Within r²SCAN, Al substituting for Pt in BaPt (P63/mmc) (12.5% Al) is found to have a length of lattice vector a of 5.227 Å, a cell length c of 5.316 Å, an average distance from the impurity site to the 2 nearest atoms of 2.455 Å and a volume change per atom of 3.275 %.

FeKSSe (P2, monoclinic) was studied in PBEsol, where its largest local spin magnetic moment μ_spin equals 2.560 μB.

Within PBEsol, Ge substituting for Sb (6-fold site) in InSb-IV (Cmcm) (1 in 12) is found to have a length of lattice vector a of 5.992 Å, a b-axis lattice constant of 6.135 Å, a cell length c of 17.48 Å, an average distance from the impurity site to the 6 nearest atoms of 2.954 Å and a volume change per atom of -1.707 %.

Within optB88-vdW+U, GdYSc2O6 (Pmn21) is found to have a harmonic mean of the directional hole effective masses of 0.993 m_e and a largest local spin magnetic moment μ_spin of 6.840 μB.

Mo2P3 (P-6m2, hexagonal) was studied in HSE06, where its DOS near EF (about ±0.4 eV) equals 0.157 states/eV per atom.

KB2BiO6 (P-1, triclinic) was studied in HSE06, where its computed band gap equals 3.3 eV.

Cd4S3Se (Pmn21, orthorhombic) was studied in HSE06, where its ΔEf equals -0.8 eV per atom.

Within HLE17, a neutral silicon-site vacancy (V_Si) (4-fold site) in Au4MgBa2Si3 (P-4m2, tetragonal) (40-atom cell) is found to have a DOS near EF (about ±0.4 eV) of 0.440 states/eV per atom.

Within HSE06, SrMgAg (Pnma) (remark: doubtful: it includes the strain energy of another functional's geometry) is found to have a ΔEf of -0.2 eV per atom.

Within r²SCAN, niobium incorporated on the tantalum sublattice (Nb_Ta) in wolframite-type indium tantalate (1 in 4) is found to have a computed largest energy gap near the Fermi level of 4.043 eV and a computed gap between the highest occupied and lowest unoccupied levels of 4.043 eV.

Within GW (G₀W₀@r2SCAN), S substituting for O (site 3 of 3) in La3BiO3 (C2/m) (16.7% S) is found to have a computed largest energy gap near the Fermi level of 0.945 eV and a computed gap between the highest occupied and lowest unoccupied levels of 0.945 eV.

Hafnium incorporated on the tantalum sublattice (Hf_Ta) (site 1 of 2) in TaTiC (R3m, rhombohedral) (1 in 8) was studied in r2SCAN-L, where its DOS near EF (about ±0.4 eV) equals 0.639 states/eV per atom.